* Cu (Fm-3m), B-P pair (interstitial B and P on Cu's site), 108-site supercell: DFT-r2SCAN (remark: not checked against measurements; the lone B has another site of nearly the same energy; only an order of magnitude, with no vibrational entropy) log10 of the equilibrium pairing constant (the pairs' concentration over the product of the lone atoms', all per host atom, in dilute solution at 100 °C) 6.7, log10 of the equilibrium pairing constant (the pairs' concentration over the product of the lone atoms', all per host atom, in dilute solution at 400 °C) 4.0